Calculated properties

LDA predicts that Mo substituting for V in V2N3 (P-3m1) (1 in 14) has a density of states within about 0.4 eV of the Fermi energy of 0.460 states/eV per atom.